Simulation summary

At the DFT (r2SCAN) level, the (1 1 0) facet of Ga3Zr5 (space group I4/mcm, tetragonal) shows a surface energy per unit area of 1.83 J/m².
At the DFT (r2SCAN) level, the (011) surface of NiPtGe2 (space group P21/m) (no spin) shows a surface energy per unit area of 1.14 J/m².
According to DFT (r2SCAN), the (1 0 1) facet of Ti5Mg4SiO16 (space group Cm, monoclinic) has a surface energy per unit area of 1.13 J/m².
At the DFT (r2SCAN) level, the (1 1 -1) facet of V47LaN24 (space group Cm, monoclinic) shows a surface energy per unit area of 2.40 J/m².
According to DFT (r2SCAN), the (001) surface of Mg36Ir17Au (space group P4/mmm) has a surface energy per unit area of 0.60 J/m².
According to DFT (r2SCAN), the (0 1 1) facet of Sn3InNb12 (space group Pmmm, orthorhombic) has a surface energy per unit area of 2.00 J/m².
According to DFT (r2SCAN), the (0 1 3) facet of Ga9Ag2Sr3 (space group Immm, orthorhombic) has a surface energy per unit area of 0.82 J/m².
According to DFT (r2SCAN), the (1 0 1) facet of LaSb3Se6 (space group P2_1/m, monoclinic) has a surface energy per unit area of 0.14 J/m².
At the DFT (r2SCAN) level, the (0 1 0) facet of La4SrBaO8 (space group Pmc2_1, orthorhombic) shows a surface energy per unit area of 0.61 J/m².
According to DFT (r2SCAN), the (1 0 0) facet of Al5Co2Th (space group Immm, orthorhombic) (ISPIN = 1) has a surface energy per unit area of 1.80 J/m².
At the DFT (r2SCAN) level, the (001) surface of La3Ru (space group Pnma) shows a surface energy per unit area of 0.81 J/m².
At the DFT (r2SCAN) level, the (01-12) facet of NbHf4N5 (space group R3m, rhombohedral) shows a surface energy per unit area of 2.04 J/m².